First-principles data

## amorphous Al61Si39 oxynitride with 16% N
r2SCAN+rVV10 results
remark: a learned potential made the glass
density ρ: 2.922 g cm⁻³
Young's modulus: 135 GPa
avg. CN of cations: 4.24
mean nearest-neighbour bond distance: 1.761 Å
energy of formation: -2.75 eV per atom

## melt-quenched amorphous 53.8PbO-28HfO2-7.5La2O3-10.8WO3 (mol%)
r2SCAN results
remark: a learned potential made the glass
static relative permittivity: 21.3

## amorphous In88Zn12 oxide
r2SCAN results
remark: a learned potential made the glass
static relative permittivity: 15.7

## melt-quenched amorphous As40Ga27Se33
r2SCAN+rVV10 results
remark: a learned potential made the glass
density ρ: 4.849 g cm⁻³
Young's modulus: 37.2 GPa
mean coordination: 3.21
mean nearest-neighbour bond distance: 2.469 Å
energy of formation: -0.277 eV per atom